Simulation summary

- hydroxylated anatase TiO2(001), with 4.7 terminal OH per nm², surface O atom (bonded to Ti; accepting 2 H bonds from O; 0.2 Å below the adsorbate-free surface's top heavy atom) beside reacted 1,3-dimethylimidazol-2-ylidene (turned into C5H9N2 (with H from the slab, with no bond to the surface)), coverage 0.78 per nm²: r2SCAN+rVV10 (remark: the real surface's full reconstruction is left out; other products may be lower) d_O-Ti 1.70 Å, shortest d(H···A) of the accepted O–H···A hydrogen bonds 1.56 Å